Calculated properties

At the DFT (r2SCAN) level, an O atom (bonded to 3 In; 3.86 Å from the defect) at an O vacancy (charge +2; the missing O was bonded to 3 In; nearest metals In at 2.3 Å, In at 2.4 Å, In at 3.0 Å, Ga at 3.5 Å and In at 3.6 Å) in amorphous InGaZnO4 of low density (5.53 g/cm³) (remark: such values missed their lab check; a learned potential made the glass; includes a lasting rearrangement of the glass) shows a ¹⁷O C_Q of 4.58 MHz and an EFG asymmetry parameter η of 0.86.